Computed values

Nb₈Pb (I4/mmm)
functional: rMS-RPBEl
DOS near E_F (about ±0.2 eV): 1.125 states/eV per atom

In₂ScPd₃ (P4/mmm)
functional: BLYP
DOS near E_F (about ±0.2 eV): 0.462 states/eV per atom

LaIrAg (Imma), on the lattice of LaIrCu
functional: DFT (PBEsol)
DOS near E_F (about ±0.2 eV): 0.442 states/eV per atom

Ca₂NiAu₃Ga₄ (P-4m2), +2.4% biaxial strain in the (100) plane
functional: DFT-LDA
DOS near E_F (about ±0.2 eV): 0.487 states/eV per atom